With r²SCAN + spin-orbit coupling, we obtain for conduction-band electrons in beryllium sulphide (BeS) in P6₃mc a Seebeck coefficient at 900 K (doping 1e+18 per cm³) of -615 μV/K, a Seebeck coefficient at 900 K (doping 1e+19 per cm³) of -417 μV/K, a Seebeck coefficient at 900 K (doping 1e+20 per cm³) of -224 μV/K and a Seebeck coefficient at 900 K (doping 1e+21 per cm³) of -78 μV/K.
Calculations on holes in PrZn₃P₃ in P6₃/mmc with DFT-HSE06 yield a Seebeck coefficient at 900 K (doping 1e+19 per cm³) of 171 μV/K, a Seebeck coefficient at 900 K (doping 1e+20 per cm³) of 206 μV/K and a Seebeck coefficient at 900 K (doping 1e+21 per cm³) of 87 μV/K.
With HSE06 + spin-orbit coupling, we obtain for holes in AgCuCdSnSe₄ in I4̄ a Seebeck coefficient at 900 K (doping 1e+18 per cm³) of -15 μV/K, a Seebeck coefficient at 900 K (doping 1e+19 per cm³) of 456 μV/K, a Seebeck coefficient at 900 K (doping 1e+20 per cm³) of 295 μV/K and a Seebeck coefficient at 900 K (doping 1e+21 per cm³) of 138 μV/K.
With HSE06 + spin-orbit coupling, we obtain for conduction-band electrons in Cs₂LiVS₄ in Fddd a Seebeck coefficient at 900 K (doping 1e+18 per cm³) of -727 μV/K, a Seebeck coefficient at 900 K (doping 1e+19 per cm³) of -529 μV/K, a Seebeck coefficient at 900 K (doping 1e+20 per cm³) of -334 μV/K and a Seebeck coefficient at 900 K (doping 1e+21 per cm³) of -159 μV/K.
Calculations on holes in CoInTeO6 in P312 with HSE06 + spin-orbit coupling yield a Seebeck coefficient at 900 K (doping 1e+18 per cm³) of 860 μV/K, a Seebeck coefficient at 900 K (doping 1e+19 per cm³) of 662 μV/K, a Seebeck coefficient at 900 K (doping 1e+20 per cm³) of 463 μV/K and a Seebeck coefficient at 900 K (doping 1e+21 per cm³) of 266 μV/K.
Calculations on holes in BiTe₂ in C2/m with HSE06 + spin-orbit coupling yield a Seebeck coefficient at 900 K (doping 1e+18 per cm³) of 9 μV/K.
Calculations on holes in Ba2Sc2O5 in P4/mmm with HSE06 + spin-orbit coupling yield a Seebeck coefficient at 900 K (doping 1e+18 per cm³) of 761 μV/K, a Seebeck coefficient at 900 K (doping 1e+19 per cm³) of 563 μV/K, a Seebeck coefficient at 900 K (doping 1e+20 per cm³) of 367 μV/K and a Seebeck coefficient at 900 K (doping 1e+21 per cm³) of 185 μV/K.
With r²SCAN + spin-orbit coupling, we obtain for electrons in Ca2CuZn2P3 in P63/mmc (remark: The undoped crystal's own electrons and holes change the coefficient by 10 μV/K or more up to 10¹⁹ per cm³ at 600 K and up to 10²⁰ at 900 K, and the second set's often at heavier doping and lower temperature too. Those values, of which some even have their sign reversed, hang on the gap, and on giving electrons and holes the same relaxation time. r2SCAN usually makes a gap too narrow. HSE06 gives these bands a gap of 0.88 eV) a Seebeck coefficient at 900 K (doping 1e+18 per cm³) of 15 μV/K.
Calculations on conduction-band electrons in Sc₂Zr₈O₁₉ in P4̄m2 with r²SCAN + spin-orbit coupling yield a Seebeck coefficient at 900 K (doping 1e+18 per cm³) of -557 μV/K, a Seebeck coefficient at 900 K (doping 1e+19 per cm³) of -359 μV/K and a Seebeck coefficient at 900 K (doping 1e+20 per cm³) of -162 μV/K.
Calculations on conduction-band electrons in beta-dipotassium ditelluride with HSE06 + spin-orbit coupling yield a Seebeck coefficient at 900 K (doping 1e+21 per cm³) of -84 μV/K.
With HSE06 + spin-orbit coupling, we obtain for holes in stannite-type copper zinc tin selenide a Seebeck coefficient at 900 K (doping 1e+18 per cm³) of 24 μV/K, a Seebeck coefficient at 900 K (doping 1e+19 per cm³) of 456 μV/K, a Seebeck coefficient at 900 K (doping 1e+20 per cm³) of 292 μV/K and a Seebeck coefficient at 900 K (doping 1e+21 per cm³) of 137 μV/K.
With HSE06 + spin-orbit coupling, we obtain for holes in CaSb₄Te₇ in P3̄m1 a Seebeck coefficient at 900 K (doping 1e+18 per cm³) of 13 μV/K.
Calculations on conduction-band electrons in Bi₂W₂O₉ in Pbcn with r²SCAN + spin-orbit coupling yield a Seebeck coefficient at 900 K (doping 1e+18 per cm³) of -702 μV/K, a Seebeck coefficient at 900 K (doping 1e+19 per cm³) of -504 μV/K, a Seebeck coefficient at 900 K (doping 1e+20 per cm³) of -308 μV/K and a Seebeck coefficient at 900 K (doping 1e+21 per cm³) of -138 μV/K.
With HSE06 + spin-orbit coupling, we obtain for holes in CaAuScSe₃ in P2₁/m a Seebeck coefficient at 900 K (doping 1e+18 per cm³) of 8 μV/K.
Calculations on conduction-band electrons in laurionite-type barium hydroxide chloride with HSE06 + spin-orbit coupling yield a Seebeck coefficient at 900 K (doping 1e+18 per cm³) of -585 μV/K, a Seebeck coefficient at 900 K (doping 1e+19 per cm³) of -389 μV/K, a Seebeck coefficient at 900 K (doping 1e+20 per cm³) of -208 μV/K and a Seebeck coefficient at 900 K (doping 1e+21 per cm³) of -104 μV/K.
With HSE06 + spin-orbit coupling, we obtain for holes in BiRe₂O₆ in C2/c a Seebeck coefficient at 900 K (doping 1e+21 per cm³) of -9 μV/K.